First-principles data

| crystal | symmetry | system | functional | remark | result |
|---|---|---|---|---|---|
| TiSSe | P3m1 | neutral Se_i defect, 27-atom cell, μ_i = μ_i(pure element) | r²SCAN+rVV10 | doubtful: it includes the strain energy of another functional's geometry | energy of formation 3.41 eV |
| Bi4S3Te3(010) surface | Cm | film thickness 4.2 Å | RPBE+D3 | doubtful: it includes the strain energy of another functional's geometry | E_surf 0.34 J/m2 |